InAgO [P4/mmm, tetragonal] by SevenNet-l3i5 (machine-learned potential) → formation energy -0.23 eV/atom
Pb₄Nb₂O₉ [P-3m1, trigonal] by PBE → formation energy -1.84 eV/atom
ordered Hf₀.₂₅Zr₀.₂₅Ti₀.₅N [C2/m, monoclinic] by r2SCAN+D3(BJ) (remark: doubtful: it includes the strain energy of another functional's geometry) → formation energy -1.97 eV/atom
HgCoOSe [P3m1, trigonal] by PBEsol (remark: not the ground state) → formation energy -0.28 eV/atom
Ta₂WC₃ [I4/mmm, tetragonal] by PBE → formation energy -0.36 eV/atom
Ca₂CdNiO₆ [P4/mmm, tetragonal] by PBEsol → formation energy -1.33 eV/atom
strontium subnitride [R-3m, rhombohedral] by PBE → formation energy -0.55 eV/atom
BaPbHf2O6 [P4/mmm] by r2SCAN (remark: doubtful: it includes the strain energy of another functional's geometry) → formation energy -3.28 eV/atom
L10 FeNi by MS2 (remark: doubtful: it includes the strain energy of another functional's geometry) → formation energy -0.06 eV/atom
Pb₂RuSnO₆ [P4/mmm, tetragonal] by PBE → formation energy -1.09 eV/atom
Li₂SnWO₆ [R3, rhombohedral] by PBE → formation energy -2.00 eV/atom
Mo₄InSe₈ [F-43m, cubic] by PBEsol → formation energy -0.59 eV/atom
BiAs [R3m] by r2SCAN+D3(BJ) (remark: doubtful: it includes the strain energy of another functional's geometry) → formation energy -0.04 eV/atom
ordered InTe₀.₂₅Se₀.₅S₀.₂₅ [P3m1, trigonal] by PBE+D3(BJ) → formation energy -0.43 eV/atom
GeHfO₄ [P6₃mc, hexagonal] by r2SCAN → formation energy -2.59 eV/atom
ordered BaTi₀.₅Zr₀.₅O₃ [P4/mmm, tetragonal] by PBE (remark: doubtful: it includes the strain energy of another functional's geometry) → formation energy -3.16 eV/atom
ordered Cd₀.₅Zn₀.₅Te [P-4m2, tetragonal] by PBEsol → formation energy -0.38 eV/atom
ZrCd₃ [I4/mmm, tetragonal] by revTPSS (remark: doubtful: it includes the strain energy of another functional's geometry) → formation energy -0.10 eV/atom
HfTaSi₄ [Amm2, orthorhombic] by PBE (remark: doubtful: it includes the strain energy of another functional's geometry) → formation energy -0.40 eV/atom
KSrNbTaO₆ [F-43m, cubic] by revTPSS (remark: doubtful: it includes the strain energy of another functional's geometry) → formation energy -2.77 eV/atom
ScGaMgO₄ [R3m, rhombohedral] by WC (remark: doubtful: it includes the strain energy of another functional's geometry) → formation energy -2.82 eV/atom
ordered SnS₀.₅Se₀.₅ [R-3m, rhombohedral] by SevenNet-0 (machine-learned potential) → formation energy -0.42 eV/atom
MnFePt [P3m1, trigonal] by PBE (remark: not the ground state) → formation energy -0.06 eV/atom
Li₄SbVO₆ [C2/c, monoclinic] by PBE+U → formation energy -2.33 eV/atom